DFT results

Nb5Ru3 [P4/mmm], (110) facet, slab thickness = 4.5 Å; HSE06; calculated energy band gap 0.00 eV
CdHgZn2Te4 [R3m], Zn-site B (site 2 of 2), substituted fraction x = 1/8; N12 (remark: doubtful: it includes the strain energy of another functional's geometry); ΔE_sub 3.28 eV
BaAuZnIn [R3m], In-site Cd, substituted fraction x = 1/8; r2SCAN; a 4.591 Å; unit-cell parameter c 18.26 Å; mean dopant-site bond length (CN = 6) 2.859 Å; lattice volume change on a per-atom basis -0.201 %
W3ReS4Se4 [Pmm2], Se-site P (site 2 of 2), substituted fraction x = 1/8; rVV10; density of states N(E) averaged over approximately EF ± 0.4 eV 0.360 states/eV per atom; total magnetic moment per cell 0.000 μ_B; maximum local spin moment 0.000 μ_B
InGa7P2As6 [Cmm2], neutral As on the Ga site (site 1 of 5), supercell of 32 atoms; HSE06; calculated energy separation between the highest filled and lowest empty states 0.154 eV
In3Ga2Te5 [I4/mmm], (110) facet, slab thickness = 12.1 Å; HSEsol; calculated energy band gap 0.00 eV
BaIrGe [P213], (001) facet, slab thickness = 10.1 Å; PBEsol; surface energy per unit area 0.87 J/m^2
CsLi2BiBr6 [R-3]; HISS; me* 0.79 m_0
Rh2NiSn [Fm-3m], (110) surface, 8.6 Å film; LDA; total magnetic moment per atom 0.25 Bohr magnetons per atom
Ir5CuAl4 [P4/mmm], (110) facet, slab thickness = 4.2 Å; r2SCAN; WF 5.01 eV
BaCuSb [P63/mmc], (11-20) surface, 9.1 Å film; r2SCAN+D3(BJ); calculated Eg^dir 0.918 eV
HfMoN [P4/nmm], (101) facet, slab thickness = 8.8 Å; optB88-vdW; calculated energy band gap 0.00 eV